Simulation summary

I elimination from adsorbed cyclo[CH(SiI3)CHCHCHCH] to adsorbed cyclo[CH(SiI2)CHCHCHCH] plus adsorbed I on the Si-terminated NiSi2(111) surface by r2SCAN+rVV10//rev-vdW-DF2 (remark: the same calculation in rev-vdW-DF2 missed its lab check) → energy barrier for the surface reaction from the adsorbed initial state 0.93 eV, TS energy vs. gas-phase reactant -0.91 eV
SiO2(101) (α-cristobalite, 4.9 single silanols/nm²), band of the C-H stretch of CH bonded to two C and Hf (5 modes per cell) at the reacting site before the step O-Hf(C5H5)(NMe2)2* → O-HfH(C5H5)(NMe2)* + MeN=CH2 (earlier: HfCp(NMe2)3 binds at O-H and loses NMe2 as HNMe2), slab model with a cell area of 1.6 nm² by r2SCAN+rVV10 (remark: not checked against measurements) → surface-normal component of the infrared intensity per cell 5.0 km/mol
a-ZrSiO4, reaction Si-O + H2O → Si-OH + H-O of one molecule with one Si-O bond, for cleavage of an individual 1.67 Å Si–O bond chosen for a low-lying transition state, target Si bearing 4 O, departing O shared by 1 Si and 2 Zr at 98° and 105° to that bond by rev-vdW-DF2 on r2SCAN+rVV10 geometries (remark: the same calculation in r2SCAN+rVV10 missed its lab check on reaction energies; a learned potential made the glass; the search is unsure in glasses with a metal) → overall reaction energy from the free gas molecule and guest-free glass to the product (negative if downhill) -0.41 eV
Σ5 (210)[001] symmetric tilt grain boundary in fcc Ir, pulled perpendicular to the grain boundary at fixed cross-section and 0 K, 30-site bicrystal cell, 3.9 Å across at minimum, grains 13 Å thick, energy cutoff of 450 eV by DFT (PBEsol) (remark: not checked against measurements; a rearranged structure's, as it gave way in part first, so it may depend much on the loading steps; usually a few % past an instability) → ideal tensile strength (maximum normal stress) 35.9 GPa
Ag_5/H:Si(100)-(2×1), each dimer atom singly H-capped, most favorable stacked or standing-up configuration by r2SCAN+rVV10 → shortest Ag-Ag bond length in the cluster 2.62 Å, d_min(H_surf) 1.98 Å, Bader charge transfer from the cluster to the support (positive when the cluster loses electrons) 0.10 e, ms of the cluster (Hirshfeld, net) 0.2 μ_B, E_adh, frozen free-cluster reference (positive = bound) 3.02 eV
amorphous Si44O66 cell representing SiOₓ at x = 1.5, one H2 molecule by PBE0-D3(BJ) on r2SCAN+rVV10 geometries (remark: not checked against measurements; the glass is a bond-switching model) → overall permeation barrier along the optimal minimum-energy path (MEP) through the glass, referenced to the isolated gas species (5-cell median) 0.28 eV, energy barrier for diffusion along the easiest path through the glass (highest point minus lowest-energy site, median of 5 supercells) 0.45 eV
sapphire (Al2O3), carbon substitutional on aluminum adjacent to a fluorine substitutional on oxygen, charge 0, C1 symmetry, local vibrational mode: the 2nd highest of 2 by r2SCAN meta-GGA (remark: its lab check passed, but had no case like this; may lie within the host's longitudinal optical band) → change in harmonic vibrational frequency on ¹⁸O labelling of a neighbouring ¹⁶O atom -4.9 cm⁻¹
dissociation of CHBrI2 into CBrI2 and H in the gas phase by B2GP-PLYP-D3(BJ)//ωB97X-D3(BJ) (remark: not checked against measurements) → bond dissociation energy at 0 K 3.82 eV
bare amorphous HfO2, etch step CF4(g) → CF3 (on 1 O) + F (on 1 Hf) (CF4 breaking its C-F bond), 1.19 nm² cell by ωB97M-V//r2SCAN+rVV10 (remark: not checked against measurements; one patch of a glass that a learned potential made) → binding energy of the reactant on the surface before reaction (negative if bound) -0.48 eV, reaction energy relative to the separated reactants -2.15 eV
amorphous InGaZnO4, Zn atom (bonded to 4 O; 3.30 Å from the defect) at an O vacancy holding one H (charge -1; as H on metal; the missing O was bonded to 1 In and 2 Zn; nearest metals Zn at 1.9 Å, In at 2.2 Å, Zn at 2.4 Å, Ga at 3.0 Å and Zn at 3.5 Å) by r2SCAN meta-GGA (remark: such values missed their lab check; a learned potential made the glass; metals trap two of the electrons, and in HSE06 such forms are almost never as stable as charge +1) → C_Q (e²qQ/h) of ⁶⁷Zn -15.0 MHz, asymmetry parameter of the nuclear quadrupole interaction 0.54
an isolated pair of neutral Li and Ti atoms, lowest electronic state found, head-on collision, by centre-of-mass energy by scalar-relativistic MP2 (remark: not checked against measurements) → classical turning point at 1000 eV 0.2535 Å, classical turning point at 3000 eV 0.1385 Å
reaction Ru(Me-amd)2* → Ru(Me-amd)* + Me-amd* on Ru(0001), Me-amd: N,N'-dimethylacetamidinate by rev-vdW-DF2 → transition-state Ru–N bond length for the bond being broken 2.55 Å, ν‡ (magnitude of the imaginary frequency, fixed slab) 140 cm⁻¹, Bader charge on the adsorbate in the transition state (net) -0.20 e, ZPE correction to the forward barrier -0.02 eV
wurtzite GaN in P63mc, F on N's site, net spin 0 μB at charge +2 and 1 μB at charge +1 by HISS (remark: one charge is never the lowest (negative U); one vibration describes it poorly; from an extrapolated curve; such barriers missed their lab check, and real ones can be far lower) → classical electron capture barrier at charge +2 from the configuration coordinate diagram 0.06 eV, Marcus barrier for conduction-band electron capture by the +2 charge state 0.07 eV, Marcus barrier for valence-band hole capture by the +1 charge state 0.88 eV
a free-standing (0001) film of 6 cation layers cut from wurtzite (P63mc) ZnO, 2×2 cell, with 2 × (Cl⁻ added on the positive face and H⁺ added on the negative face) per 36 Å² cell by r2SCAN+rVV10 (remark: not checked against measurements; rough) → triplet energy relative to the singlet 2.7 eV
gas-phase dissociative electron attachment e⁻ + BiMe → Bi + CH3⁻ by r2SCAN-D4//ωB97X-D3(BJ) (remark: not checked against measurements) → reaction threshold energy from thermochemistry at 0 K 1.79 eV
gaseous BH2I, name: iodoborane by ωB97X-D3(BJ) → vibrational zero-point energy 0.553 eV
L12 TiRh3, no grain boundaries, completely diffuse surface scattering, orientation average by RPBE + a Boltzmann size-effect model (remark: not checked against measurements; its bulk resistivity comes from a calculation that missed its lab check) → square-wire resistivity at 295 K and 5 nm linewidth 28.5 μΩ cm, square-wire resistivity at 295 K and 10 nm linewidth 21.1 μΩ cm, square-wire resistivity at 295 K and 20 nm linewidth 17.3 μΩ cm, square-wire resistivity at 295 K and 50 nm linewidth 15.1 μΩ cm
amorphous In-Ga-Zn oxide (In:Ga:Zn = 1:2:1), O atom (bonded to 3 Ga; 2.56 Å from the defect) at interstitial H (charge +1; as a hydroxyl; nearest metals In at 2.7 Å, Ga at 2.9 Å, In at 2.9 Å, Ga at 3.2 Å and Ga at 3.3 Å) by r2SCAN meta-GGA (remark: not checked against measurements; a learned potential made the glass; includes a lasting rearrangement of the glass; without the cell's charged background, about 0.2 eV higher per unit of positive charge; with the core hole its sign may differ) → initial-state ΔBE(O 1s) vs. the O mean in the defect-free film 0.44 eV, defect-induced initial-state shift in the O 1s binding energy of the same atom 0.66 eV
bare Mo(110) slab, bis(ethylcyclopentadienyl)ruthenium adsorbed on a full inhibitor layer of trimethoxy(propyl)silane (bound by Si(nPr)(OMe)3 → SiC5H13O2* + CH2O* + ½ H2; 2.0 per nm²), less one molecule per cell,, in-plane cell area 1.54 nm², pressure of the gas 10 Pa by transition-state theory on r2SCAN+rVV10 (remark: not checked against measurements; with estimated vibrations) → log10 of the fractional coverage of physisorbed or chemisorbed intact molecules in equilibrium with the gas at 250 °C, not counting reactions 0.0
bare Rh(111), surface Rh atom (bonded to 9 Rh, and to S of the adsorbate; 0.1 Å above the adsorbate-free surface's top heavy atom; one of 2 alike) beside intact adsorbed SO2, coverage 1.01 per nm² by r2SCAN on r2SCAN+rVV10 geometries → ground-state partial charge on Rh from Bader analysis -0.01 e, final-state Bader charge of Rh, including the core-hole charge -0.12 e
cubic NiAl in Pm-3m, disorder due to antisite defects, chemical long-range order 0.51 on a scale from 0 for random to 1 for ordered by DFT (PBEsol) (remark: a cell changed shape, which a film might not allow) → shortest Al–Al distance 2.50 Å, shortest Al–Ni distance 2.28 Å, shortest Ni–Ni distance 2.30 Å
amorphous mixed oxide of indium, gallium and zinc in the atomic proportions 1:3:2, O atom (bonded to 2 Ga and 1 Zn; 3.09 Å from the defect) at an O vacancy (charge 0; the missing O was bonded to 3 Ga; nearest metals Ga at 1.4 Å, Ga at 1.6 Å, Ga at 3.3 Å, Zn at 3.3 Å and Zn at 3.3 Å) by r2SCAN meta-GGA (remark: not checked against measurements; a learned potential made the glass; with the core hole its sign may differ) → initial-state ΔBE(O 1s) vs. the O mean in the defect-free film 0.35 eV, defect-induced initial-state shift in the O 1s binding energy of the same atom -0.30 eV
Pt5ZnP in P4/mmm, r2SCAN structure by r2SCAN + SOC → ρ₀λ product along a (constant mean free path approximation) 15.5 ×10⁻¹⁶ Ω m², (ρ₀λ)_c, constant mean free path 18.1 ×10⁻¹⁶ Ω m², resistivity scaling figure of merit ρλ (constant-λ approximation, from orientation-averaged σ) 16.3 ×10⁻¹⁶ Ω m²
TiB2 in P6/mmm, Mo migration by the vacancy mechanism, on Ti's site, paired with a vacancy of Ti by RPBE on r2SCAN geometries (remark: not checked against measurements; may not be converged with the cell's size) → binding energy of the solute–vacancy pair (positive values mean binding) 0.50 eV